DFT results

## monoclinic TaNbAl₆ in C2/m, Nb_Al⁰ (next to 8 Al, 3 Nb and 1 Ta), supercell size: 24 atoms, reference: pure elements
LDA results
remark: doubtful: it includes the strain energy of another functional's geometry
formation energy: 1.77 eV

## cubic LiPtAl₂ in Fm3̄m
r2SCAN results
density of states within about 0.4 eV of the Fermi level: 0.202 states/eV per atom

## tetragonal Cu₂InGaSe₄ in I4̄, Si_Ga, substitution level 1/4
PBE results
substitution energy: 1.63 eV

## hexagonal LiPt in P6̄m2
PBEsol results
remark: doubtful
density of states within about 0.2 eV of the Fermi level: 0.310 states/eV per atom